LC-ωPBE-D3(BJ)/SMD//B3LYP-D4 run on the aqueous cleavage of the Si-Si bond of SiH2(OH)-SiF3 (a cluster model of silicon) by water, 3 further explicit waters, in pure water, associative path (remark: this method missed its lab check; in ωB97M-V/SMD it lies below a neighboring minimum, so is no barrier from that side; the vibrations don't confirm a saddle) finished: relative Gibbs energy of TS1 (Si-O formation, 25 °C, separated reactants taken as zero) = 27.1 kJ/mol
PBEsol ΔSCF on r²SCAN+rVV10 geometries run on pristine Rh(111), surface Rh atom (bonded to 9 Rh, and to Sn of the adsorbate; level with the adsorbate-free surface's top heavy atom) beside reacted Sn(NMe2)4 (split into C6H18N3Sn (on Rh) and C2H6N (on Rh)), surface coverage 1.01 nm⁻² (remark: its lab check passed, but had no case like this; other products may be lower) finished: binding energy of the Rh 3d5/2 photoemission line (zero at the Fermi level, calibrated using one measured line) = 306.98 eV, rhodium 3d5/2 core-electron binding energy shift (ΔCEBE) from the same level in the substrate = -0.24 eV